Computed values

Within LDA, ScAsS (100) (P4/nmm) (5.5 Å film) is found to have a work function of 5.13 eV. Within HSE06, Mg2Pt3Al (010) (Cmmm) (18.5 Å film) is found to have a work function of 4.49 eV. Lu2Pt (010) (Pnma) (9.2 Å film) was studied in r2SCAN, where its work function equals 3.27 eV. Within optB88-vdW, Co2Sn3 (0001) (P63/mmc) (12.6 Å film) is found to have a work function of 4.17 eV. Within r2SCAN+D3(BJ)-ATM, the (010) surface of TiAg2Cu3Al4 (Cm) (8.3 Å film) is found to have a work function of 4.30 eV. ScPtNiGa (10-10) (P63mc) (14.4 Å film) was studied in PBEsol, where its work function equals 3.98 eV. Within HSE06, TiTa2C2 (110) (C2/c) (13.3 Å film) is found to have a work function of 3.70 eV. PdSnS (010) (Pca21) (18.3 Å film) was studied in HSE06, where its work function equals 4.03 eV. Within PBEsol, CaFeSn3 (100) (I4mm) (7.1 Å film) (remark: doubtful: the cells may differ in a second way, such as a distortion that only some of them made, so their differences needn't come from the stated change) is found to have a work function of 4.10 eV. LaPt2ZnSi (100) (P4/nmm) (8.4 Å film) was studied in vdW-DF2, where its work function equals 4.04 eV. Within MS-B86bl, the (110) surface of Sc2CuS (Cmcm) (10.5 Å film) is found to have a work function of 2.78 eV. Mg3TiRh4 (11-20) (R-3m) (10.9 Å film) was studied in PBEsol, where its work function equals 4.29 eV.